When N on O's site next to a vacancy of O in monoclinic ZrO2 [P21/c] (charge 0, spin 1/2, on the O site with 4 Zr at a mean 2.21 Å and the O site with 3 Zr at a mean 2.09 Å, about C1 symmetry, nucleus: Zr with 5 O at 2.06 to 2.29 Å and 1 N at 2.09 Å, 3.48 Å from the atom with the most spin) is calculated with PBEsol on HSE06 geometries (remark: hardly checked against measurements for such a metal; the orbital term is left out, and may be large; the isotropic part lacks core polarization), the Zr-91 spin-dipolar hyperfine constant A$_{dip}$ (A∥ = A$_{iso}$ + 2A_dip) is -9.13 MHz.